Simulation summary

Formula, Space group, Functional, EFG V_zz (Te) [×10²¹ V/m²], Asymmetry parameter η of the Te EFG tensor
YGaTe2, R-3m, r2SCAN+rVV10, 3.42, 0.00